Simulation summary

## NiAg (space group R-3m)
rev-vdW-DF2 results
remark: doubtful: it includes the strain energy of another functional's geometry
energy relative to the P4/mmm structure: -10.49 meV/atom

## Pb2SnTiO6 (space group R3m)
SCAN results
remark: doubtful: it includes the strain energy of another functional's geometry
energy relative to the P4/mmm structure: -24.97 meV/atom

## ordered BaZr0.5Ti0.5O3 (space group Fm-3m)
DFT-PBEsol results
energy relative to the P4/mmm structure: -18.72 meV/atom

## ordered PbZr0.5Ti0.5O3 (space group P4/mmm), started as Pmmm
DFT-r2SCAN results
energy relative to the P4/mmm structure: 0.00 meV/atom

## NiCu (space group Pm-3m)
SevenNet-l3i5 (machine-learned potential) results
energy relative to the P4/mmm structure: 24.83 meV/atom

## ordered SrZr0.5Hf0.5O3 (space group I4/m)
rSCAN results
remark: doubtful: it includes the strain energy of another functional's geometry
energy relative to the P4/mmm structure: -35.66 meV/atom

## NaLaTi2O6 (space group Fm-3m)
DFT-PBE results
energy relative to the P4/mmm structure: 37.40 meV/atom

## Pb2HfNbO6 (space group R3m)
vdW-DF-cx results
remark: doubtful: it includes the strain energy of another functional's geometry
energy relative to the P4/mmm structure: 8.65 meV/atom

## PbSn (space group R-3m), started as R3m
PW91 results
remark: doubtful: it includes the strain energy of another functional's geometry
energy relative to the P4/mmm structure: -6.35 meV/atom

## ordered SrZr0.5Ti0.5O3 (space group P4mm)
DFT-PBE results
remark: doubtful: it includes the strain energy of another functional's geometry
energy relative to the P4/mmm structure: 1.54 meV/atom

## RuIr (space group R-3m)
DFT-PBE results
remark: doubtful
energy relative to the P4/mmm structure: 19.39 meV/atom

## PbBi (space group R-3m)
LAK results
remark: doubtful
energy relative to the P4/mmm structure: 21.58 meV/atom

## cubic double perovskite ScPb2TaO6
DFT-r2SCAN results
energy relative to the P4/mmm structure: -27.72 meV/atom

## PbSrHf2O6 (space group Fm-3m)
DFT-PBE results
remark: doubtful: it includes the strain energy of another functional's geometry
energy relative to the P4/mmm structure: -0.71 meV/atom

## NaBiS2 (space group R-3m)
MACE-MPA-0 (machine-learned potential) results
energy relative to the P4/mmm structure: -99.47 meV/atom

## Pb2ZrSnO6 (space group P4mm)
SevenNet-l3i5 (machine-learned potential) results
energy relative to the P4/mmm structure: -27.64 meV/atom

## CaPbHf2O6 (space group P4mm)
DFT-PBEsol results
energy relative to the P4/mmm structure: -30.82 meV/atom

## NiPt (space group Pm-3m)
DFT (LDA) results
remark: doubtful: it includes the strain energy of another functional's geometry
energy relative to the P4/mmm structure: 68.47 meV/atom